First-principles data

At the r2SCAN-D4//ωB97X-D3(BJ) level, Nb(N(CH$_{3}$)$_{2}$)5(g) + N$_{2}$H$_{4}$(g) → Nb(N(CH$_{3}$)$_{2}$)4(NH$_{2}$NH)(g) + HN(CH$_{3}$)$_{2}$(g) (remark: the same calculation in ωB97M-V missed its lab check on transition metals' reaction enthalpies) shows a ΔH$_{rxn}$ at 298 K of -22.8 kJ mol⁻¹.
At the r2SCAN+rVV10 level, an N atom (in C8H25N4Ti; bonded to 2 C and Ti; one of 3 alike) of reacted Ti(NMe2)4 (turned into C8H25N4Ti (with H from the slab, on O)) on (0001)-oriented β-Si$_{3}$N$_{4}$ with surface concentrations of 6.0 × 10¹⁴ OH/cm² and 6.0 × 10¹⁴ NH/cm² (areal coverage of 0.67 per square nanometer) (remark: the surface is metastable, as it has a lower form; other products may be lower) shows a N–C bond length of 1.45 Å, a N–Ti bond length of 1.92 Å and a height z (z = 0 at the top heavy atom of the adsorbate-free surface) of 2.0 Å.